crystal & system & theory & remark & result \\
\hline
methylated amorphous SiO2 with 2.8 × 10¹⁴ Si-CH3/cm² and 1.4 × 10¹⁴ OH/cm² (SiOCH model) & reaction Ru(dmbd)(CO)3 → Ru(dmbd)(CO)2* + CO (Ru(dmbd)(CO)3 = tricarbonyl(2,3-dimethylbutadiene)ruthenium) at a full inhibitor layer of acetic acid (bound by AcOH + OH* → C2H3O2* + H2O; 0.7 per nm²), lateral cell area 1.45 nm², under 10 Pa of gas & transition-state theory on optB88-vdW//r2SCAN+rVV10 & not checked against measurements; an unconfirmed saddle; one patch of a glass that a learned potential made; the slab may have a lower form; with estimated vibrations & Arrhenius Ea of the reaction from the adsorbed state at 250 °C 1.60 eV; log10(k/s⁻¹) from the adsorbed state at 250 °C -2.5; common logarithm of the rate coefficient for the reverse process (per second) at 250 °C 11.0; log10 of the reactive sticking probability at 250 °C -14.0 \\
melt-quenched amorphous InGaZnO4 (quench rate 270 K/ps) & O atom (bonded to 1 Ga and 3 Zn; 2.98 Å from the defect) at interstitial H (charge -1; as H on metal; nearest metals Zn at 1.7 Å, In at 1.8 Å, Zn at 2.9 Å, Ga at 3.2 Å and In at 3.4 Å) & LAK on r2SCAN geometries & such values missed their lab check; a learned potential made the glass; usually not the lowest form at this charge; includes a lasting rearrangement of the glass; the sign means little, as η is near 1 & ¹⁷O NMR quadrupolar coupling parameter C_Q 2.67 MHz \\